Calculated properties

r2SCAN+rVV10 with HSE06 band edges predicts that TbN (100) covered by SrTiO<sub>3</sub> (100) (remark: 4f levels left out) has a VBO (film relative to the substrate) of -1.87 eV and a CBO (film relative to the substrate) of 0.735 eV.
r2SCAN+rVV10 predicts that P63mc PbI2(0001) [4H polytype] on C2/m MnPS3(001) has a work of separation of 0.186 J/m², a shortest interatomic distance across the interface of 3.69 Å and an interface dipole potential step ΔV of 0.00252 eV.
HSE06+SOC predicts that InAs/Al0.625Ga0.375As0.1875Sb0.8125 on InP(001) has a CBO (second layer relative to the first layer) of 1.13 eV, a VBO (first layer relative to the second layer) of -0.324 eV, a calculated E<sub>g</sub>(first layer) of 0.319 eV and a calculated E<sub>g</sub>(second layer) of 1.12 eV.
r2SCAN+rVV10 with HSE06 band edges gives MnGa (110) on a BiOF (001) substrate (remark: this method failed a lab check: a barrier's change between two metals on one substrate) an electron barrier height of 0.269 eV and a hole barrier height of 3.93 eV.